compound  space group  functional  magnetization M [μB per atom]
Ta4Co4Si7  I4/mmm, #139  r2SCAN  0.00
Ba2Cr3As2O2  I4/mmm, #139  r2SCAN  0.00
ZrPdAs  P-62m, #189  r2SCAN  0.09
aragonite-type EuCO3  -  r2SCAN  1.40
Ba4Cu2Sc2O9  Fmmm, #69  r2SCAN  0.00
MgCoF6  R-3, #148  r2SCAN+U  0.00
CrP3O9  C2/c  r2SCAN+U  0.00
La6IrO12  R-3  r2SCAN  0.00